We ran r2SCAN on an O atom (bonded to 3 In and 1 Zn; 3.31 Å from the defect) at interstitial H (charge +1; as a hydroxyl; nearest metals In at 2.4 Å, In at 2.7 Å, Zn at 2.8 Å, Ga at 2.8 Å and In at 2.9 Å) in InGaZnO4 in the amorphous state (remark: such values missed their lab check; a learned potential made the glass) and found that its C_Q(¹⁷O) is -3.33 MHz and its asymmetry parameter η of the electric field gradient tensor is 0.75.